First-principles data

compound & symmetry & system & functional & remark & result \\
\hline
ZrWO5 & #31 & - & DFT-PBEsol & - & longest center-to-vertex distance in the O coordination polyhedron 2.066 angstrom \\
Hf2ZrSiO8 & #119 & biaxially strained by +1.5% in the (001) plane, cell otherwise fixed & DFT-PBEsol & doubtful & longest center-to-vertex distance in the O coordination polyhedron 2.084 angstrom \\
Ta2O5 & #59 & -0.75% (100) biaxial strain & DFT-PBE & - & longest center-to-vertex distance in the O coordination polyhedron 2.207 angstrom; strain perpendicular to the (100) plane 0.599 % \\
Na2GeO3 & #36 & +1.5% (001) biaxial strain & DFT-PBEsol & - & longest center-to-vertex distance in the O coordination polyhedron 1.836 angstrom; strain perpendicular to the (001) plane -1.205 % \\
Li5TaO5 & C2/m & -0.75% uniaxial strain along [100] & DFT-PBE & - & longest center-to-vertex distance in the O coordination polyhedron 2.127 angstrom; mean ε_trans 0.126 % \\
Sr2HfTiO6 & #25 & - & DFT-PBEsol & - & longest center-to-vertex distance in the O coordination polyhedron 2.064 angstrom \\
BaSrHfTiO6 & #47 & under uniaxial strain of -2% in the [001] direction & DFT-PBEsol & - & longest center-to-vertex distance in the O coordination polyhedron 2.056 angstrom; mean ε_trans 0.524 % \\
HfVO4 & #65 & under uniaxial strain of -0.8% in the [100] direction & DFT-PBEsol & - & longest center-to-vertex distance in the O coordination polyhedron 2.078 angstrom; mean ε_trans 0.174 % \\